r2SCAN+rVV10 run on SiH2(NEt2)2 adsorbed on bare Ir(111), coverage 0.63 per nm², intact (remark: at best metastable, as a reacted form is lower in r2SCAN+rVV10) finished: shortest adsorbate–surface H–Ir distance = 1.89 Å, largest adsorption-induced change in C-H bond length = 0.082 Å, largest adsorption-induced change in C-N bond length = -0.040 Å, largest adsorption-induced change in Si-N bond length = 0.035 Å